Simulation summary

Crystal  Space group  Theory  Mass density [g/cm^3]  E_coh [eV atom⁻¹]  Density of states at the Fermi energy [per eV per atom]
trigonal scandium aluminum germanide (ScAl₂Ge₂)  No. 164  r2SCAN  4.23  4.17  0.356